Calculated properties

We ran ωB97M-V/SMD//B3LYP-D4 on the aqueous oxidation of the Si-C bond of SiF3-CH2SiH3 (a cluster model of SiC or SiCO) by H2O2 with F⁻ (3 further explicit waters, etchant at 1 mol/L, its parts already together, multistep oxidation) (remark: this method missed its lab check) and found that its reactant-complex free energy at 25 °C, referenced to the free reactants is 25.3 kJ mol⁻¹, its ΔG of the first intermediate (adduct) vs. separated reactants at 25 °C is -20.6 kJ mol⁻¹, its ΔG of the second intermediate vs. separated reactants (adduct, 25 °C) is 46.2 kJ mol⁻¹ and its product-complex free energy at 25 °C, referenced to the free reactants is -328.1 kJ mol⁻¹. When the aqueous cleavage of the In-O bond of In(OH)F(H2O)-OIn(OH)2(H2O) (a cluster model of In2O3) by HF with H3O⁺ (3 further explicit waters, etchant at 1 mol/L, its parts already together, a path on which the metal first binds the new group) is calculated with PBE0-D3(BJ)/SMD//B3LYP-D4 (remark: this method missed its lab check; includes the metal's uptake of water; the metal may hold too few waters; forms with a further bridge, which can be much lower, were left out), the reactant-complex free energy at 25 °C, referenced to the free reactants is -114.5 kJ mol⁻¹ and the free energy of the In–F bond-forming transition state TS1 relative to the isolated reactants at 25 °C is -90.5 kJ mol⁻¹. When the aqueous oxidation of the Ge-H bond of GeH2(SiH3)-H (a cluster model of SiGe) by H2O2 with HF (3 further explicit waters, etchant at 1 mol/L, its parts already together, one-step oxidation) is calculated with ωB97M-V/SMD//B3LYP-D4 (remark: this method missed its lab check), the reactant-complex free energy at 25 °C, referenced to the free reactants is 25.7 kJ mol⁻¹ and the product-complex free energy at 25 °C, referenced to the free reactants is -352.3 kJ mol⁻¹. We ran r²SCAN-D4/SMD//B3LYP-D4 on the aqueous cleavage of the Al-O bond of AlF2(H2O)-OAl(OH)2(H2O) (a cluster model of Al2O3) by HF2⁻ (3 further explicit waters, etchant at 1 mol/L, a path on which the metal first binds the new group) (remark: this method missed its lab check; includes the metal's uptake of water; the metal may hold too few waters; forms with a further bridge, which can be much lower, were left out) and found that its reactant-complex free energy at 25 °C, referenced to the free reactants is -44.6 kJ mol⁻¹ and its Gibbs free energy of the first transition state (Al-F bond formation and 2 H transfers) relative to the separated reactants at 25 °C is -20.6 kJ mol⁻¹. We ran ωB97M-V/C-PCM//B3LYP-D4 on hydrolytic cleavage of the titanium–oxygen bond of the TiO2 model compound Ti(OH)2F-OTi(OH)3 by H2O in an aqueous medium (hydrolytic cleavage in neat water with 3 additional explicit waters) (remark: this method missed its lab check; includes the metal's uptake of water; the metal may hold too few waters; forms with a further bridge, which can be much lower, were left out) and found that its reactant-complex free energy at 25 °C, referenced to the free reactants is -31.0 kJ mol⁻¹, its Gibbs energy of the activated complex for titanium–oxygen bond rupture minus that of the isolated reactants at 25 °C is 28.9 kJ mol⁻¹ and its product-complex free energy at 25 °C, referenced to the free reactants is 4.9 kJ mol⁻¹. When aqueous HF-assisted peracetic acid oxidation of the Ge-H bond of GeH(SiH3)2-H, a cluster model for SiGe (1 mol dm⁻³ preassociated etchant, 3 further water molecules treated explicitly, oxidation in one elementary step) is calculated with r²SCAN-D4/SMD//B3LYP-D4 (remark: this method missed its lab check), the reactant-complex free energy at 25 °C, referenced to the free reactants is 27.5 kJ mol⁻¹, the G(TS) − G(separated reactants) at 25 °C for the step that forms Ge–O and H–O, breaks Ge–H and O–O and transfers 2 H is 66.2 kJ mol⁻¹ and the product-complex free energy at 25 °C, referenced to the free reactants is -331.4 kJ mol⁻¹. When wet-etch cleavage of the Hf–O bond of Hf(OH)3–OZr(OH)3 (doped/mixed HfO2 cluster model) by HF(aq) with H3O⁺(aq) (pathway with the new ligand coordinating to the metal first, 3 additional explicit waters, preformed etchant complex at 1 mol/L) is calculated with ωB97M-V/SMD//B3LYP-D4 (remark: this method missed its lab check; includes the metal's uptake of water; the metal may hold too few waters; forms with a further bridge, which can be much lower, were left out), the reactant-complex free energy at 25 °C, referenced to the free reactants is -159.0 kJ mol⁻¹, the G(TS2, 2 H transfers) − G(separated reactants) at 25 °C is -147.0 kJ mol⁻¹ and the Gibbs free energy of TS3 (Hf-O bond cleavage) relative to the separated reactants at 25 °C is -141.1 kJ mol⁻¹. When the aqueous HF/acetic acid etch step that breaks the Si-O bond of the SiO2 model cluster Si(OH)2F-OSiH3 (1 M pre-complexed etchant, +3 explicit H2O, associative route) is calculated with r²SCAN-D4/SMD//B3LYP-D4 (remark: this method missed its lab check), the reactant-complex free energy at 25 °C, referenced to the free reactants is 7.4 kJ mol⁻¹. We ran r²SCAN-D4/SMD//B3LYP-D4 on solution-phase oxidation of the Ge-Ge linkage of GeH2(OH)-GeH3 (a molecular cluster representing germanium) by H2O2 together with F⁻ in water (1 mol dm⁻³ preassociated etchant, 3 further water molecules treated explicitly, oxidation in one elementary step) (remark: this method missed its lab check) and found that its reactant-complex free energy at 25 °C, referenced to the free reactants is 6.0 kJ mol⁻¹, its transition-state Gibbs free energy relative to separated reactants, formation of 2 Ge-O bonds with Ge-Ge and O-O cleavage and H transfer at 25 °C is 88.1 kJ mol⁻¹ and its product-complex free energy at 25 °C, referenced to the free reactants is -350.8 kJ mol⁻¹. When the cleavage of the Si–Ge bond by aqueous HF2⁻ in the SiH2(GeH3)-GeH3 cluster model of SiGe (no added explicit waters, c(etchant) = 1 mol dm⁻³, via an associative pathway) is calculated with ωB97M-V/C-PCM//B3LYP-D4 (remark: this method missed its lab check; with so few waters the separated reactants lie too high, so the etchant seems too reactive), the reactant-complex free energy at 25 °C, referenced to the free reactants is 27.0 kJ mol⁻¹, the free energy of the Si–F bond-forming transition state TS1 relative to the isolated reactants at 25 °C is 60.5 kJ mol⁻¹, the ΔG of the first intermediate (adduct) vs. separated reactants at 25 °C is 52.4 kJ mol⁻¹, the G(TS2) − G(separated reactants) for the Si–Ge bond-breaking step at 25 °C is 59.8 kJ mol⁻¹, the second-intermediate free energy referenced to the free reactants (bond broken, entering group bonded to the centre, 25 °C) is 49.9 kJ mol⁻¹ and the G(TS3, H transfer) − G(isolated reactants) at 25 °C is 54.9 kJ mol⁻¹. When the cleavage of the Sn-O bond in SnF3-OSi(OH)3 (a model cluster for Sn silicate) by aqueous HF (with 3 extra explicit water molecules and 1 M etchant, route where the new group first attaches to the metal) is calculated with ωB97M-V/SMD//B3LYP-D4 (remark: this method missed its lab check; includes the metal's uptake of water; the metal may hold too few waters; forms with a further bridge, which can be much lower, were left out), the reactant-complex free energy at 25 °C, referenced to the free reactants is -106.2 kJ mol⁻¹, the free energy of the Sn–F bond-forming transition state TS1 relative to the isolated reactants at 25 °C is -63.9 kJ mol⁻¹, the ΔG(INT1) at 25 °C relative to separated reactants (scissile bond intact, incoming non-water ligand coordinated to the metal) is -121.6 kJ mol⁻¹, the TS2 free energy referenced to the free reactants (H-transfer step, T = 25 °C) is -116.4 kJ mol⁻¹, the ΔG of the second intermediate vs. separated reactants (bond intact, new ligand other than H2O on the metal, 25 °C) is -126.3 kJ mol⁻¹ and the Gibbs free energy of TS3 (Sn-O bond cleavage) relative to the separated reactants at 25 °C is -75.5 kJ mol⁻¹. When the aqueous AlCl2(H2O)-OAl(OH)2(H2O) + HCl reaction (Al–O cleavage, Al2O3 cluster model) (pathway with the new ligand coordinating to the metal first, 3 additional explicit waters, preformed etchant complex at 1 mol/L) is calculated with ωB97M-V/C-PCM//B3LYP-D4 (remark: this method missed its lab check; includes the metal's uptake of water; the metal may hold too few waters; forms with a further bridge, which can be much lower, were left out), the reactant-complex free energy at 25 °C, referenced to the free reactants is -64.2 kJ mol⁻¹, the ΔG‡(TS1) vs. separated reactants (Al–Cl formation + H transfer, 25 °C) is -39.7 kJ mol⁻¹, the relative Gibbs energy ΔG of the intermediate (bond uncleaved, incoming non-water group bound to the metal, 25 °C, separated reactants as zero) is -56.0 kJ mol⁻¹, the G(TS2) − G(separated reactants) for the Al–O bond-breaking step at 25 °C is -3.6 kJ mol⁻¹ and the product-complex free energy at 25 °C, referenced to the free reactants is -33.5 kJ mol⁻¹. When the aqueous cleavage of the Si-O bond of Si(OH)3-OSiH3 (a cluster model of SiO2) by H3PO4 (6 further explicit waters, etchant at 1 mol/L, associative path) is calculated with PBE0-D3(BJ)/SMD//B3LYP-D4 (remark: this method missed its lab check), the reactant-complex free energy at 25 °C, referenced to the free reactants is 12.9 kJ mol⁻¹, the free energy of the Si–O bond-forming transition state TS1 relative to the isolated reactants at 25 °C is 56.7 kJ mol⁻¹, the ΔG of the first intermediate (adduct) vs. separated reactants at 25 °C is 48.8 kJ mol⁻¹, the Gibbs free energy of TS3 (Si-O bond cleavage) relative to the separated reactants at 25 °C is 72.2 kJ mol⁻¹ and the product-complex free energy at 25 °C, referenced to the free reactants is 27.9 kJ mol⁻¹. We ran ωB97M-V/SMD//B3LYP-D4 on the wet-etch step in which aqueous OH⁻ cleaves Si(OH)3-F at the Si-F bond (microsolvated by 2 extra waters, 1 mol/L etchant, associative route) (remark: this method missed its lab check) and found that its reactant-complex free energy at 25 °C, referenced to the free reactants is -34.0 kJ mol⁻¹, its ΔG‡(TS1) vs. separated reactants (Si–O formation + H transfer, 25 °C) is 15.9 kJ mol⁻¹, its G(adduct intermediate) − G(separated reactants) at 25 °C is -34.1 kJ mol⁻¹, its G(TS2) − G(separated reactants) for the Si–F bond-breaking step at 25 °C is -28.9 kJ mol⁻¹ and its product-complex free energy at 25 °C, referenced to the free reactants is -48.9 kJ mol⁻¹. When the aqueous oxidation of the Si-B bond of SiH2(OH)-BH3⁻ (a cluster model of boron-doped silicon) by ClO⁻ (extra explicit H2O: 3, etchant: 1 mol/L, mechanism: one-step oxidation) is calculated with ωB97M-V/C-PCM//B3LYP-D4 (remark: this method missed its lab check; continuum solvation is poor at so high a charge), the reactant-complex free energy at 25 °C, referenced to the free reactants is 28.2 kJ mol⁻¹, the Gibbs energy of the transition state relative to the separated reactants (Si-O forms, B-O forms, Si-B breaks and O-Cl breaks, 25 °C) is 85.6 kJ/mol and the product-complex free energy at 25 °C, referenced to the free reactants is -454.0 kJ mol⁻¹. When the reaction in water of the H2PO4⁻ anion with the silicon nitride model compound Si(NH2)F2-NHSiH3 to break the Si–N bond (microsolvated by 3 extra waters, 1 mol/L etchant, associative route) is calculated with ωB97M-V/SMD//B3LYP-D4 (remark: this method missed its lab check), the reactant-complex free energy at 25 °C, referenced to the free reactants is 20.5 kJ mol⁻¹, the ΔG‡(TS1) vs. separated reactants (Si–O formation + H transfer, 25 °C) is 31.4 kJ mol⁻¹, the ΔG of the first intermediate (adduct) vs. separated reactants at 25 °C is -35.5 kJ mol⁻¹, the Gibbs free energy of TS2 (Si–O bond formation) relative to the separated reactants at 25 °C is -2.3 kJ mol⁻¹, the ΔG of the second intermediate vs. separated reactants (adduct, 25 °C) is -17.5 kJ mol⁻¹ and the G(TS3, H transfer) − G(isolated reactants) at 25 °C is -8.9 kJ mol⁻¹. We ran PBE0-D3(BJ)/SMD//B3LYP-D4 on the aqueous Ti(OH)3-OTi(OH)3 + HF reaction (Ti–O cleavage, TiO2 cluster model) (1 further explicit water, [etchant] = 1 M, path with the metal binding the incoming group first) (remark: this method missed its lab check; includes the metal's uptake of water; the metal may hold too few waters; forms with a further bridge, which can be much lower, were left out) and found that its reactant-complex free energy at 25 °C, referenced to the free reactants is 6.2 kJ mol⁻¹, its relative Gibbs energy ΔG of the intermediate (bond uncleaved, incoming non-water group bound to the metal, 25 °C, separated reactants as zero) is -22.4 kJ mol⁻¹, its G(TS2) − G(separated reactants) for the Ti–O bond-breaking step at 25 °C is 34.0 kJ mol⁻¹ and its product-complex free energy at 25 °C, referenced to the free reactants is 5.0 kJ mol⁻¹. When aqueous-phase Si–Ge bond scission by HF + H3O⁺ in the SiGe model cluster SiH(OH)2-GeH3 (1 M pre-complexed etchant, +3 explicit H2O, associative route) is calculated with PBE0-D3(BJ)/SMD//B3LYP-D4 (remark: this method missed its lab check), the reactant-complex free energy at 25 °C, referenced to the free reactants is 19.9 kJ mol⁻¹, the ΔG‡(TS1) vs. separated reactants (Si–F formation + H transfer, 25 °C) is 72.2 kJ mol⁻¹, the ΔG of the first intermediate (adduct) vs. separated reactants at 25 °C is 50.9 kJ mol⁻¹, the G(TS2) − G(separated reactants) for the Si–Ge bond-breaking step at 25 °C is 79.3 kJ mol⁻¹, the second-intermediate free energy referenced to the free reactants (bond broken, entering group bonded to the centre, 25 °C) is 57.2 kJ mol⁻¹ and the product-complex free energy at 25 °C, referenced to the free reactants is -79.9 kJ mol⁻¹. We ran ωB97M-V/SMD//B3LYP-D4 on the aqueous SiH(SiH3)(OH)-SiH3 + H2O reaction assisted by NH3 (Si–Si cleavage in a cluster model of silicon) (microsolvated by 3 extra waters, 1 mol/L etchant, associative route) (remark: this method missed its lab check) and found that its reactant-complex free energy at 25 °C, referenced to the free reactants is 20.1 kJ mol⁻¹, its ΔG‡(TS1) vs. separated reactants (Si–O formation + H transfer, 25 °C) is 46.4 kJ mol⁻¹, its ΔG of the first intermediate (adduct) vs. separated reactants at 25 °C is 40.8 kJ mol⁻¹, its free energy of the Si–Si cleavage transition state TS2 at 25 °C relative to the reactants at infinite separation is 51.8 kJ mol⁻¹, its second-intermediate free energy referenced to the free reactants (bond broken, entering group bonded to the centre, 25 °C) is 32.9 kJ mol⁻¹ and its G(TS3, H transfer) − G(isolated reactants) at 25 °C is 38.4 kJ mol⁻¹. When the breaking of the Si–O bond of Si(CH3)2–O by the OH⁻ ion in aqueous solution, in the Si(CH3)2O(SiH2O) ring representing a low-k organosilicate (with 3 extra water molecules treated explicitly, 1 mol L⁻¹ etchant, direct pathway involving no adduct) is calculated with ωB97M-V/SMD//B3LYP-D4 (remark: this method missed its lab check), the reactant-complex free energy at 25 °C, referenced to the free reactants is 34.5 kJ mol⁻¹, the Gibbs energy of the transition state relative to the separated reactants (Si-O forming, Si-O breaking and H transfer, 25 °C) is 36.9 kJ mol⁻¹ and the product-complex free energy at 25 °C, referenced to the free reactants is -99.1 kJ mol⁻¹. When the aqueous Si(GeH3)(OH)2-GeH3 + HF reaction (Si–Ge cleavage, SiGe cluster model) (1 extra explicit H2O, etchant concentration 1 mol/L, stepwise via adduct) is calculated with ωB97M-V/SMD//B3LYP-D4 (remark: this method missed its lab check), the reactant-complex free energy at 25 °C, referenced to the free reactants is 21.9 kJ mol⁻¹, the Gibbs free energy of the first transition state (Si-F bond formation and 2 H transfers) relative to the separated reactants at 25 °C is 78.7 kJ mol⁻¹, the G(adduct intermediate) − G(separated reactants) at 25 °C is 52.4 kJ mol⁻¹, the G(TS2) − G(separated reactants) for Si–Ge bond breaking with H transfer at 25 °C is 71.7 kJ mol⁻¹ and the product-complex free energy at 25 °C, referenced to the free reactants is -103.9 kJ mol⁻¹. When the Si–N bond-breaking reaction of Si(NH2)F2-N(SiH3)2 (a cluster representing silicon nitride) with HF and H3PO4 in water (1 M pre-complexed etchant, +3 explicit H2O, associative route) is calculated with ωB97M-V/C-PCM//B3LYP-D4 (remark: this method missed its lab check), the reactant-complex free energy at 25 °C, referenced to the free reactants is 32.2 kJ mol⁻¹, the ΔG of the first intermediate (adduct) vs. separated reactants at 25 °C is -13.7 kJ mol⁻¹, the Gibbs free energy of TS2 (Si–O bond formation) relative to the separated reactants at 25 °C is 6.8 kJ mol⁻¹, the relative Gibbs energy of intermediate 3 (adduct, 25 °C, separated reactants = 0) is -65.1 kJ mol⁻¹, the fourth transition-state free energy with respect to infinitely separated reactants (silicon–nitrogen bond cleavage, 25 °C) is -30.4 kJ mol⁻¹ and the product-complex free energy at 25 °C, referenced to the free reactants is -58.9 kJ mol⁻¹. When Mo–O bond scission in MoO2(OH)-OMoO2OH, a molecular model of MoO3, via acidic hydrolysis with H3O⁺ in water (4 additional explicit water molecules, 1 M etchant, hydrolysis) is calculated with ωB97M-V/SMD//B3LYP-D4 (remark: this method missed its lab check; includes the metal's uptake of water; the metal may hold too few waters; forms with a further bridge, which can be much lower, were left out), the reactant-complex free energy at 25 °C, referenced to the free reactants is 12.1 kJ mol⁻¹, the Gibbs energy of the activated complex for molybdenum–oxygen bond rupture minus that of the isolated reactants at 25 °C is 42.8 kJ mol⁻¹ and the product-complex free energy at 25 °C, referenced to the free reactants is 24.6 kJ mol⁻¹. When the cleavage of the W–O bond by aqueous OH⁻ in the WO2(OH)-OWO2OH cluster model of WO3 (microsolvated with 1 extra H2O, 1 mol·L⁻¹ etchant, hydrolysis mechanism) is calculated with ωB97M-V/C-PCM//B3LYP-D4 (remark: this method missed its lab check; includes the metal's uptake of water; the metal may hold too few waters; with so few waters the separated reactants lie too high, so the etchant seems too reactive; forms with a further bridge, which can be much lower, were left out), the reactant-complex free energy at 25 °C, referenced to the free reactants is -180.7 kJ mol⁻¹. We ran ωB97M-V/SMD//B3LYP-D4 on the aqueous cleavage of the Si-N bond of SiCl(OH)2-NHSiH3 (a cluster model of nitride with leftover Cl) by HF with H3PO4 (1 M pre-complexed etchant, +3 explicit H2O, associative route) (remark: this method missed its lab check) and found that its reactant-complex free energy at 25 °C, referenced to the free reactants is 16.2 kJ mol⁻¹, its ΔG of the first intermediate (adduct) vs. separated reactants at 25 °C is 47.6 kJ mol⁻¹, its ΔG of the second intermediate vs. separated reactants (adduct, 25 °C) is 15.4 kJ mol⁻¹, its G(TS3) − G(separated reactants) at 25 °C for forming the Si–F bond with 2 H transfers is 44.8 kJ mol⁻¹, its relative Gibbs energy of intermediate 3 (adduct, 25 °C, separated reactants = 0) is -15.6 kJ mol⁻¹ and its fourth transition-state free energy with respect to infinitely separated reactants (silicon–oxygen bond cleavage, 25 °C) is 25.5 kJ mol⁻¹. We ran ωB97M-V/SMD//B3LYP-D4 on the aqueous cleavage of the Si-Si bond of SiH3-SiH3 (a cluster model of silicon) by F⁻ (microsolvated by 4 extra waters, 1 mol/L etchant, associative route) (remark: this method missed its lab check) and found that its reactant-complex free energy at 25 °C, referenced to the free reactants is 27.6 kJ mol⁻¹, its free energy of the Si–F bond-forming transition state TS1 relative to the isolated reactants at 25 °C is 62.1 kJ mol⁻¹, its ΔG of the first intermediate (adduct) vs. separated reactants at 25 °C is 49.7 kJ mol⁻¹, its second-intermediate free energy referenced to the free reactants (bond broken, entering group bonded to the centre, 25 °C) is 75.1 kJ mol⁻¹, its G_rel of intermediate 3 (bond cleaved, new substituent on the central atom, 25 °C, zero at isolated reactants) is 75.3 kJ mol⁻¹ and its Gibbs free energy of the fourth transition state (H transfer) relative to the separated reactants at 25 °C is 77.4 kJ mol⁻¹. We ran r²SCAN-D4/SMD//B3LYP-D4 on the aqueous cleavage of the Si-O bond of Si-OH at a bridgehead of the cage Si(OSiH2O)3SiH (a cluster model of SiO2) by acid hydrolysis with H3O⁺ (microsolvated by 3 extra waters, 1 mol/L etchant, associative route) (remark: this method missed its lab check; probably too high, as the hydronium must stay beside the bond) and found that its reactant-complex free energy at 25 °C, referenced to the free reactants is 31.7 kJ mol⁻¹, its G(adduct intermediate) − G(separated reactants) at 25 °C is 80.0 kJ mol⁻¹ and its product-complex free energy at 25 °C, referenced to the free reactants is 37.3 kJ mol⁻¹. When Si-O bond breaking by H2F3⁻ in the water-solvated Si(OSiH3)(CH3)2-OSiH3 cluster model of a low-permittivity organosilicate (microsolvated by 3 extra waters, 1 mol/L etchant, associative route) is calculated with r²SCAN-D4/SMD//B3LYP-D4 (remark: this method missed its lab check), the reactant-complex free energy at 25 °C, referenced to the free reactants is 30.2 kJ mol⁻¹, the Gibbs free energy of the first transition state (Si-F bond formation and 2 H transfers) relative to the separated reactants at 25 °C is 72.4 kJ mol⁻¹, the G(adduct intermediate) − G(separated reactants) at 25 °C is 63.0 kJ mol⁻¹, the G(TS2) − G(separated reactants) for the Si–O bond-breaking step at 25 °C is 67.9 kJ mol⁻¹ and the product-complex free energy at 25 °C, referenced to the free reactants is 25.4 kJ mol⁻¹. We ran ωB97M-V/SMD//B3LYP-D4 on the aqueous cleavage of the Hf-N bond of Hf(NH2)3-NHHf(NH2)3 (a cluster model of a nitrogen-rich nitride of Hf) by OH⁻ (3 additional explicit water molecules, 1 M etchant, hydrolysis) (remark: this method missed its lab check; includes the metal's uptake of water; the metal may hold too few waters; forms with a further bridge, which can be much lower, were left out) and found that its reactant-complex free energy at 25 °C, referenced to the free reactants is -338.0 kJ mol⁻¹ and its Gibbs energy of the activated complex for hafnium–nitrogen bond rupture minus that of the isolated reactants at 25 °C is -278.4 kJ mol⁻¹. When the aqueous oxidation of the Ga-P bond of Ga(OH)2(H2O)-PH2 (a cluster model of GaP) by H2O2 (no further explicit waters, etchant at 1 mol/L, multistep oxidation) is calculated with ωB97M-V/C-PCM//B3LYP-D4 (remark: this method missed its lab check; includes the metal's uptake of water; the metal may hold too few waters), the reactant-complex free energy at 25 °C, referenced to the free reactants is 3.3 kJ mol⁻¹, the Gibbs energy of the first transition state relative to the separated reactants (Ga-O forms, Ga-O breaks and H transfer, 25 °C) is 60.3 kJ/mol, the ΔG(INT1) at 25 °C relative to separated reactants (scissile bond intact, incoming non-water ligand coordinated to the metal) is 7.0 kJ mol⁻¹, the G(TS2, 3 H transfers) − G(separated reactants) at 25 °C is 93.2 kJ mol⁻¹, the ΔG of the second intermediate vs. separated reactants (bond intact, new ligand other than H2O on the metal, 25 °C) is 21.5 kJ mol⁻¹ and the product-complex free energy at 25 °C, referenced to the free reactants is -352.9 kJ mol⁻¹. When Si-C bond cleavage of the SiF3-CH2NH2 cluster by the OH⁻ anion in aqueous solution (pristine or plasma-exposed low-k film model) (microsolvated by 3 extra waters, 1 mol/L etchant, associative route) is calculated with r²SCAN-D4/SMD//B3LYP-D4 (remark: this method missed its lab check), the reactant-complex free energy at 25 °C, referenced to the free reactants is 26.1 kJ mol⁻¹, the ΔG‡(TS1) vs. separated reactants (Si–O formation + H transfer, 25 °C) is 37.1 kJ mol⁻¹, the ΔG of the first intermediate (adduct) vs. separated reactants at 25 °C is -66.2 kJ mol⁻¹, the G(TS2) − G(separated reactants) for the Si–O bond-forming and H-transfer step at 25 °C is -23.7 kJ mol⁻¹, the ΔG of the second intermediate vs. separated reactants (adduct, 25 °C) is -55.4 kJ mol⁻¹ and the ΔG of TS3 relative to separated reactants (Si–C bond breaking, H transfer, 25 °C) is 39.0 kJ mol⁻¹. We ran ωB97M-V/C-PCM//B3LYP-D4 on hydrolytic cleavage of the tantalum–oxygen bond of the Ta2O5 model compound TaO(OH)2-OTaO(OH)2 by H2O in an aqueous medium (hydrolytic cleavage in neat water with 3 additional explicit waters) (remark: this method missed its lab check; includes the metal's uptake of water; the metal may hold too few waters; forms with a further bridge, which can be much lower, were left out) and found that its reactant-complex free energy at 25 °C, referenced to the free reactants is -144.1 kJ mol⁻¹ and its Gibbs energy of the transition state relative to the separated reactants (Ta-O breaking and H transfer, 25 °C) is -75.4 kJ mol⁻¹.